{"compound": "InGa2SbAs2", "space_group": "P3m1", "method": "PBEsol", "bulk modulus K [GPa]": 57}
{"compound": "ordered ZnS0.6Te0.4", "space_group": "I4/mmm", "method": "PET-OMat-S (machine-learned potential)", "remark": "without LO-TO splitting", "top zone-centre optical mode [cm^-1]": 289}